surface reaction CH₂C(O)O(ads) + O(ads) → CHC(O)O(ads) + OH(ads) on Mo(321) by optB88-vdW//rev-vdW-DF2 (remark: the same calculation in rev-vdW-DF2 missed its lab check) -> ETS − EIS, with the reactants adsorbed separately as the initial state 1.30 eV
model of the native oxide film on cobalt, wurtzite CoO(0001) with bridging OH at a surface density of 5.7 nm⁻², reaction C5H7O2* + H2O → Hacac + OH* at a full inhibitor layer of acetylacetone (enol) (bound by Hacac + OH* → C5H7O2* + H2O; 2.8 per nm²), 1.40 nm² cell by HSE06-D3(BJ)//r²SCAN+rVV10 (remark: r2SCAN+rVV10 missed its lab check on layers' densities and losses; a higher saddle may lie on the way; a lower path may exist; includes a rearrangement of the surface; the saddle may be that of another motion) -> transition-state energy relative to the adsorbed state 1.61 eV